First-principles data

At the DFT-LDA level, FeAsTe in P21/c (-2% uniaxial strain along [010]) shows a computed bandgap energy of 0.66 eV. At the HSE06 hybrid DFT level, MoN2 in P-6m2, No. 187 (external pressure of 4 GPa) shows a computed bandgap energy of 1.31 eV. According to HISS, SrAuZn2Ge in I4mm, No. 107 has a computed bandgap energy of 0.00 eV. At the WC level, Mn2B2Si in Cmmm, No. 65 shows a computed bandgap energy of 0.00 eV. At the LAK level, YSi2TaO8 in I-4m2, No. 119 shows a computed bandgap energy of 4.04 eV. At the AK13 level, CaO3 in Aea2, No. 41 (biaxial ε∥ = +1.5%, (001) plane) shows a computed bandgap energy of 3.69 eV. According to HSE06 hybrid DFT, GeSi5C5Sn in P3m1 (at 10 GPa) has a computed bandgap energy of 0.00 eV. According to r2SCAN meta-GGA, CdZn2S2Se in C222, No. 21 (biaxial ε∥ = +1.5%, (001) plane) has a computed bandgap energy of 1.32 eV. According to HSE12s, Ta2W4Mo in R-3m has a computed bandgap energy of 0.00 eV. At the HSE06 hybrid DFT level, ScKTe2 in P-3m1, No. 164 shows a computed bandgap energy of 1.67 eV. According to DFT-LDA, MgLuAlO4 in Imma, No. 74 has a computed bandgap energy of 3.01 eV. According to rev-vdW-DF2, CdSnS2 in C2/m, No. 12 (biaxial ε∥ = +2.4%, (001) plane) has a computed bandgap energy of 0.00 eV. According to HSE06 hybrid DFT, InBiTe2 in R3m, No. 160 has a computed bandgap energy of 0.61 eV. According to GFN1-xTB (tight binding), B3N2As in I-4m2, No. 119 (uniaxial strain ε = -1.2% along [001]) has a computed bandgap energy of 3.35 eV. According to HSE06 hybrid DFT, RbNaSn2Cl6 in R3, No. 146 has a computed bandgap energy of 4.03 eV. At the AK13 level, Zn5S2SeTe2 in R3m (+0.5% uniaxial strain along [1-100]) shows a computed bandgap energy of 1.58 eV.